Computed values

amorphous In-Zn oxide (In:Zn = 1:2), Zn atom (bonded to 5 O; to 4 O without the defect; 3.81 Å from the defect) at an O vacancy (charge +2; the missing O was bonded to 1 In and 3 Zn; nearest metals In at 2.3 Å, Zn at 2.4 Å, Zn at 2.5 Å, Zn at 2.7 Å and Zn at 3.3 Å)
functional: DFT (r2SCAN)
remark: not checked against measurements; a learned potential made the glass; without the cell's charged background, about 0.2 eV higher per unit of positive charge; with the core hole its sign may differ
initial-state Zn 1s core-level binding energy shift relative to the Zn average in the defect-free film: 0.18 eV
change in the atom's initial-state Zn 1s binding energy on introducing the defect: 0.17 eV

AlCl2 on Rh(111)
functional: r²SCAN+rVV10//rev-vdW-DF2
remark: the same calculation in rev-vdW-DF2 missed its lab check; some starts fell apart, so it may be short-lived; the slab's lower magnetic state isn't used
formation energy (reference species: Al(s), HCl(g), H2(g)): -4.37 eV